At the HSE06 level, SnCuAu2 (space group Pm) (remark: doubtful) shows an average electron speed at the Fermi level of 9.906 10⁵ m/s.